When the reaction Ga(CH3)3(g) + H* → Ga(CH3)2* + CH4(g) (exchange with a surface group; the two bonds swap partners) at a surface Si atom on H/Si(001)-(2×1) surface (simulation cell of area 2.36 nm²) is calculated with transition-state theory on HSE06-D3(BJ)//r2SCAN+rVV10 with a CCSD(T) cluster correction (remark: not checked against measurements), the log10 reaction rate (s⁻¹ per free site, from the gas, 1 Torr, 400 °C) is -5.5, the log10 reaction rate (s⁻¹ per free site, from the gas, 1 Torr, 600 °C) is -4.0, the log10 reaction rate (s⁻¹ per free site, from the gas, 1 Torr, 800 °C) is -3.0, the log10 reaction rate (s⁻¹ per free site, from the gas, 1 Torr, 1000 °C) is -2.2, the log10 of the rate constant (s⁻¹) for reaction from the adsorbed state at 400 °C is 2.2 and the log10 of the rate constant (s⁻¹) for reaction from the adsorbed state at 600 °C is 4.4.
When the etch step (*O)2SiF2 + HF(g) → (*O)SiF3 + *OH (HF breaking the Si-O back bond; once the site has reacted with 1 HF) on amorphous SiO2 (4.1 OH/nm²) (four-coordinate silicon site, initial bond distances 1.57 and 1.57 Å to fluorine, 1.61 and 1.61 Å to oxygen, 1.45 nm² cell) is calculated with transition-state theory on ωB97M-V//r2SCAN+rVV10 with a CCSD(T) cluster correction (remark: r2SCAN+rVV10 missed its lab check on barriers; one patch of a glass that a learned potential made; one site of one small amorphous model; the surface is metastable, as it has a lower form), the log10 of the rate per empty site in s⁻¹ for gas-phase reactant at 1 Torr crossing the barrier at 25 °C is -13.9, the log10 of the rate per empty site in s⁻¹ for gas-phase reactant at 1 Torr crossing the barrier at 250 °C is -7.0, the log10 of the rate per empty site in s⁻¹ for gas-phase reactant at 1 Torr crossing the barrier at 600 °C is -3.3, the log10 of the rate constant (s⁻¹) from the adsorbed state at 25 °C is -13.9, the log10 of the rate constant (s⁻¹) from the adsorbed state at 250 °C is -2.6 and the log10 of the rate constant (s⁻¹) from the adsorbed state at 600 °C is 3.5.